DFT results

Na5OsO6 [C2/m] by r2SCAN+rVV10 -> volume per atom 11.6 Å³/atom
CaMn3O6 [R-3] by r2SCAN -> magnetic moment 0.00 μ_B/atom
CsGaSe2-mC16 [C2/c] by HSE06 -> computed band gap 3.54 eV
ThCr2Si2-type TlCo2S2 [I4/mmm] by r2SCAN -> formation energy per atom -0.38 eV per atom
AgCdVO4 [Cmcm] by r2SCAN -> computed direct band gap 2.58 eV
GdSI [P21/c] by r2SCAN+D3 -> volume per atom 28.6 Å³/atom
LiPaO3 [R3c] by r2SCAN -> formation energy per atom -3.38 eV per atom
Ir5Cd2ZnB2 [P4/mbm] by PBE -> mass density 15.37 g/cm^3, atomisation energy per atom 5.30 eV per atom, electronic density of states at the Fermi level N(EF) 0.31 per eV per atom